First-principles data

Q: What does HSE06 on r²SCAN geometries give for an O atom (bonded to 1 In, 2 Ga and 1 Zn; 3.50 Å from the defect) at interstitial H (charge +1; as a hydroxyl; nearest metals In at 2.5 Å, In at 2.7 Å, Ga at 2.7 Å, Ga at 2.9 Å and In at 3.1 Å) in InGaZnO4 with an amorphous structure (remark: such values missed their lab check; a learned potential made the glass)?
A: The nuclear quadrupole coupling constant C_Q of ¹⁷O is 2.50 MHz.

Task: estimate the LAK on r²SCAN geometries result for an O atom (bonded to 2 Ga and 2 Zn; 3.20 Å from the defect) at an O vacancy holding one H (charge +1; as H on metal; the missing O was bonded to 3 Ga and 1 Zn; nearest metals Ga at 1.8 Å, Ga at 2.2 Å, Ga at 2.3 Å, Zn at 2.3 Å and Ga at 2.9 Å) in amorphous indium gallium zinc oxide with an atomic ratio of In:Ga:Zn = 1:3:2 (remark: such values missed their lab check; a learned potential made the glass).
Answer: nuclear quadrupole coupling constant C_Q of ¹⁷O -1.96 MHz

Task: estimate the LAK on r²SCAN geometries result for an O atom (bonded to 3 In and 1 Ga; 2.86 Å from the defect) at interstitial H (charge +1; as a hydroxyl; nearest metals Ga at 2.3 Å, Ga at 2.3 Å, Zn at 2.7 Å, In at 2.8 Å and Zn at 3.0 Å) in amorphous indium gallium zinc oxide with an atomic ratio of In:Ga:Zn = 2:1:2 (remark: such values missed their lab check; a learned potential made the glass).
Answer: nuclear quadrupole coupling constant C_Q of ¹⁷O -2.27 MHz

Q: What does LAK on r²SCAN geometries give for an O atom (bonded to 2 In and 2 Zn; 3.88 Å from the defect) at interstitial H (charge -1; as a hydroxyl; nearest metals Ga at 2.3 Å, In at 2.5 Å, Ga at 2.6 Å, In at 2.8 Å and Ga at 2.9 Å) in amorphous In-Ga-Zn oxide (In:Ga:Zn = 1:2:1) (remark: such values missed their lab check; a learned potential made the glass; it may ionize in a larger cell; metals trap two of the electrons, and in HSE06 such forms are almost never as stable as charge +1; includes a lasting rearrangement of the glass)?
A: The nuclear quadrupole coupling constant C_Q of ¹⁷O is 1.66 MHz.

Task: estimate the HSE06 on r²SCAN geometries result for an O atom (bonded to 3 In; 3.26 Å from the defect) at an O vacancy (charge 0; the missing O was bonded to 3 In and 1 Zn; nearest metals In at 1.8 Å, Zn at 1.8 Å, In at 2.2 Å, In at 2.9 Å and Zn at 3.7 Å) in amorphous In-Ga-Zn oxide (In:Ga:Zn = 1:1:2) (remark: such values missed their lab check; a learned potential made the glass).
Answer: nuclear quadrupole coupling constant C_Q of ¹⁷O 2.41 MHz

Q: What does DFT-r2SCAN give for an O atom (bonded to 2 Ga and 2 Zn; 3.80 Å from the defect) at an O vacancy holding one H (charge -1; as H on metal; the missing O was bonded to 1 Ga and 2 Zn; nearest metals Zn at 2.0 Å, Zn at 2.0 Å, Ga at 2.1 Å, In at 2.6 Å and Ga at 3.3 Å) in amorphous In-Ga-Zn oxide (In:Ga:Zn = 5:1:3) (remark: such values missed their lab check; a learned potential made the glass; metals trap two of the electrons, and in HSE06 such forms are almost never as stable as charge +1)?
A: The nuclear quadrupole coupling constant C_Q of ¹⁷O is 3.33 MHz and the quadrupolar asymmetry is 0.81.

Q: What does HSE06 on r²SCAN geometries give for an O atom (bonded to 2 In and 2 Zn at 1.91 to 2.37 Å) in amorphous In-Ga-Zn oxide (In:Ga:Zn = 3:1:2) (defect-free, quenched sample 2) (remark: such values missed their lab check; a learned potential made the glass)?
A: The nuclear quadrupole coupling constant C_Q of ¹⁷O is -2.55 MHz.

Q: What does DFT-r2SCAN give for an O atom (bonded to 3 In and 1 Ga; 3.19 Å from the defect) at an O vacancy (charge 0; the missing O was bonded to 1 In and 3 Ga; nearest metals In at 1.5 Å, Ga at 1.6 Å, Ga at 2.7 Å, Ga at 2.7 Å and Ga at 3.1 Å) in amorphous In-Ga oxide (In:Ga = 1:1) (remark: such values missed their lab check; a learned potential made the glass; includes a lasting rearrangement of the glass)?
A: The nuclear quadrupole coupling constant C_Q of ¹⁷O is 3.55 MHz and the quadrupolar asymmetry is 0.54.

Q: What does DFT-r2SCAN give for an O atom (bonded to 2 In and 2 Zn; 3.41 Å from the defect) at an O vacancy holding two H (charge +2; as one H on metal and a hydroxyl; the missing O was bonded to 2 In and 2 Zn; nearest metals Zn at 1.8 Å, Zn at 2.3 Å, In at 2.5 Å, In at 2.6 Å and Zn at 2.8 Å) in amorphous In-Zn oxide (In:Zn = 1:3) (remark: such values missed their lab check; a learned potential made the glass)?
A: The nuclear quadrupole coupling constant C_Q of ¹⁷O is 2.08 MHz and the quadrupolar asymmetry is 0.44.

Q: What does HSE06 on r²SCAN geometries give for an O atom (bonded to 1 In, 1 Ga and 2 Zn; 3.56 Å from the defect) at an O vacancy holding one H (charge +1; as H on metal; the missing O was bonded to 2 In and 1 Zn; nearest metals In at 1.9 Å, In at 2.2 Å, Zn at 3.0 Å, Ga at 3.2 Å and In at 3.7 Å) in amorphous indium gallium zinc oxide with an atomic ratio of In:Ga:Zn = 3:1:1 (remark: such values missed their lab check; a learned potential made the glass; includes a lasting rearrangement of the glass)?
A: The nuclear quadrupole coupling constant C_Q of ¹⁷O is 2.09 MHz.

Task: estimate the HSE06 on r²SCAN geometries result for an O atom (bonded to 1 In, 1 Ga and 2 Zn; 3.09 Å from the defect) at interstitial H (charge -1; as a hydroxyl; nearest metals Ga at 2.3 Å, Zn at 2.5 Å, Zn at 2.5 Å, Zn at 2.5 Å and Ga at 2.6 Å) in amorphous indium gallium zinc oxide with an atomic ratio of In:Ga:Zn = 4:2:3 (remark: such values missed their lab check; a learned potential made the glass; it may ionize in a larger cell; metals trap two of the electrons, and in HSE06 such forms are almost never as stable as charge +1).
Answer: nuclear quadrupole coupling constant C_Q of ¹⁷O 2.14 MHz

Q: What does LAK on r²SCAN geometries give for an O atom (bonded to 3 In and 1 Zn at 1.99 to 2.20 Å) in amorphous In-Ga-Zn oxide (In:Ga:Zn = 5:1:6) (defect-free, quenched sample 3) (remark: such values missed their lab check; a learned potential made the glass; the sign means little, as η is near 1)?
A: The nuclear quadrupole coupling constant C_Q of ¹⁷O is 1.66 MHz.

Q: What does HSE06 on r²SCAN geometries give for an O atom (bonded to 3 Ga; 3.57 Å from the defect) at interstitial H (charge -1; as H on metal; nearest metals Ga at 1.5 Å, Ga at 2.3 Å, Ga at 3.0 Å, Ga at 3.4 Å and Ga at 3.5 Å) in Ga2O3 with an amorphous structure (remark: such values missed their lab check; a learned potential made the glass; usually not the lowest form at this charge; includes a lasting rearrangement of the glass)?
A: The nuclear quadrupole coupling constant C_Q of ¹⁷O is 5.53 MHz.

Q: What does HSE06 on r²SCAN geometries give for an O atom (bonded to 2 In and 1 Zn; to 2 In and 2 Zn without the defect; 2.67 Å from the defect) at an O vacancy holding one H (charge +1; as H on metal; the missing O was bonded to 1 In and 3 Zn; nearest metals Zn at 1.9 Å, In at 1.9 Å, Zn at 2.1 Å, Zn at 2.6 Å and Zn at 3.3 Å) in non-crystalline In-Zn oxide of metal composition In:Zn = 1:1 (remark: such values missed their lab check; a learned potential made the glass)?
A: The nuclear quadrupole coupling constant C_Q of ¹⁷O is 4.35 MHz.

Q: What does HSE06 on r²SCAN geometries give for an O atom (bonded to 3 In; 2.87 Å from the defect) at an O vacancy (charge 0; the missing O was bonded to 2 In and 1 Ga; nearest metals In at 1.7 Å, In at 1.8 Å, Ga at 2.4 Å, In at 3.0 Å and Ga at 3.4 Å) in amorphous indium gallium zinc oxide with an atomic ratio of In:Ga:Zn = 3:2:1 (remark: such values missed their lab check; a learned potential made the glass)?
A: The nuclear quadrupole coupling constant C_Q of ¹⁷O is 4.85 MHz.

Q: What does LAK on r²SCAN geometries give for an O atom (bonded to 1 In and 2 Ga; 3.57 Å from the defect) at interstitial H (charge -1; as a hydroxyl; nearest metals Ga at 2.4 Å, In at 2.5 Å, In at 2.8 Å, Ga at 2.9 Å and Ga at 3.0 Å) in amorphous In-Ga oxide (In:Ga = 1:2) (remark: such values missed their lab check; a learned potential made the glass; it may ionize in a larger cell; metals trap two of the electrons, and in HSE06 such forms are almost never as stable as charge +1)?
A: The nuclear quadrupole coupling constant C_Q of ¹⁷O is -4.94 MHz.